{"formula": "orthorhombic Ca2TiSe4", "sg": "Cmmm", "xc": "HSE", "strong optical absorption onset E_onset at 10 μm⁻¹ [eV]": 1.874, "reflectance R at λ = 589 nm [%]": 27.30, "real refractive index (589 nm)": 3.069, "optical constant k at λ = 589 nm": 0.574, "real refractive index (193 nm)": 2.212, "optical constant k at λ = 193 nm": 1.360}
{"formula": "LiMg2La", "sg": "Fm-3m", "xc": "SevenNet-0 (machine-learned potential)", "Hill-averaged shear modulus G_H [GPa]": 7.89, "polycrystalline Young's modulus (Hill) [GPa]": 21.77, "elastic stiffness coefficient c11 [GPa]": 35.54, "elastic stiffness coefficient c12 [GPa]": 27.12, "elastic stiffness coefficient c44 [GPa]": 12.01, "Poisson's ratio from the Hill-averaged bulk and shear moduli": 0.379}